DFT results

Crystal, Symmetry, Case, Functional, Result
LiN3, R-3m, -, LDA, theoretical smallest direct gap 4.048 eV
Sb2CrO2S3, I4/mmm, ferromagnetically ordered, HISS, density of states within about 0.4 eV of the Fermi level 0.202 states/eV per atom; spin polarisation near the Fermi level 34.41 %; largest spin moment on one atom 2.893 μB
Ag2HfSO6, R3, -, PBEsol, volume 12.1 Å³/atom
Ba2MgF6, I4/mmm, -, HSE06, formation energy -3.92 eV/atom